DFT results

bare InAs(110) with adsorbed ethanol, molecular adsorption, coverage 0.64 nm⁻² | r2SCAN+rVV10 | shortest bond from adsorbate O to surface In: 2.34 Å | largest change in C-O bond length on adsorption: 0.025 Å | largest change in O-H bond length on adsorption: 0.016 Å